Ag2Fe2Rh8Al3Ga (I4/mmm) / DFT (r2SCAN) (remark: doubtful: it includes the strain energy of another functional's geometry) / mixing energy relative to AgFeRh<sub>4</sub>Al<sub>2</sub> and AgFeRh<sub>4</sub>Ga<sub>2</sub> in the P4/mmm structure: 3.159 meV per atom